When MnFe$_2$Ni$_8$ intermetallic (C2/m) (+2.4% strain applied along the [100] axis) is calculated with DFT-PBEsol, the net magnetic moment is 1.21 μB/atom.

When Nb$_4$W$_2$Mo$_3$ intermetallic (P$\bar{3}$m1) is calculated with BEEF-vdW, the formation energy is -0.09 eV/atom.